Calculated properties

compound; space group; system; theory; remark; result
Au₄In₃Sb; I4/mmm; point defect Al_{In} (site 1 of 2), 1 out of 12; r²SCAN; doubtful; DOS near E_F (about ±0.4 eV) 0.316 states/eV per atom
La6RuTe5; C2/m; (010) surface, 13.4 Å film; PET-OMat-S (machine-learned potential); -; E_surf 0.5 J m⁻²
Mo₄Cr₂S₄AsSe₇; Cm; middle dopant–dopant configuration; PBEsol+DMFT; -; "maximum long-time d-shell magnetic moment in the paramagnetic phase 0.992 Bohr magnetons; largest instantaneous d-shell magnetic moment 2.247 Bohr magnetons"
WNi₄; C2/m; point defect Au_{Ni}, 1 out of 24; r²SCAN; -; "lattice constant a 8.058 Å; b lattice parameter 3.542 Å; length of lattice vector c 5.711 Å; mean dopant–neighbour distance over the 12 closest atoms 2.608 Å; ΔV/V (per-atom volumes) 2.134 %"
Co2Ag; P-3m1; (10-10) surface, 4.5 Å film; HSE; doubtful: it includes the strain energy of another functional's geometry; E_surf 1.2 J m⁻²
Sc5Co; C2/m; (110) surface, 12.4 Å film; HSE; -; calculated energy gap 0.0 eV
MnS₆F₂; C2/m; freestanding sheet, N = 2 layers; r²SCAN+rVV10; not the ground state; E_vac − E_CBM 4.1 eV
Cd2Zn2SSe3; Amm2; Hg substituting for Cd, 1 in 8; optB88-vdW; doubtful: it includes the strain energy of another functional's geometry; ΔE_sub 1.0 eV
La₂ScAlO₆; R3; point defect Laᵢ (q = 0), simulation box of 30 atoms; r²SCAN; -; displacement d_max of the most displaced host atom 0.517 Å
AgAuAl₂; P-1; -; AM05; doubtful: it includes the strain energy of another functional's geometry; ΔE_f -0.2 eV/atom
BeCu₂SiTe₄; I-42m; point defect Cd_{Cu}, doped with 25% cadmium; r²SCAN; -; "lattice constant a 5.950 Å; length of lattice vector c 12.00 Å; mean dopant–neighbour distance over the 4 closest atoms 2.776 Å; ΔV/V (per-atom volumes) 5.763 %"
ordered Hf₀.₅Ti₀.₅Ag; P4mm; -; GGA-PBEsol; -; calculated energy gap 0.0 eV
LiOsCl₆; C2/m; point defect Cl_{Li} (q = 0), simulation box of 32 atoms; r²SCAN+rVV10; -; "cell spin magnetic moment 0.000 Bohr magnetons; maximum atom-resolved spin moment 1.708 Bohr magnetons"
In₂Al₂AsSb₃; P3m1; point defect Sb_{In} (q = 0) (next to 4 Sb), pure-element reservoirs, 32-atom supercell; HSE; doubtful: it includes the strain energy of another functional's geometry; formation enthalpy 1.7 eV
Rh₃NiGa₂; P-3m1; -; GGA-PBEsol; -; ΔE_f -0.5 eV/atom
cubic magnesium dioxide; -; point defect Zr_{Mg}, 1 out of 8; vdW-DF-cx; doubtful: it includes the strain energy of another functional's geometry; ΔE_sub -2.5 eV